Computed values

WC run on Ni5Al3 (Cmmm), +3% biaxial strain in the (010) plane, other dimensions held finished: density of states within about 0.2 eV of the Fermi energy = 0.505 states/eV per atom
RPA@r2SCAN run on GaAl2P2As (#156) finished: formation energy = -0.7 eV/atom
HISS+SOC run on MgBeZn2Se4 (P3m1) finished: calculated lowest direct bandgap = 3.286 eV
TASK run on K2AgI2Br (Immm) finished: mh* (harmonic average over directions) = 1.173 m_e